{"formula": "Sb_5 on TiN(111):NH, with NH in all sites of the next N layer", "case": "before reaction with the surface", "xc": "DFT-PBEsol", "remark": "the same calculation in r2SCAN+rVV10 missed its lab check; an idealized termination", "energy of the heaped or upright form less the flat-lying form [eV]": 0.05}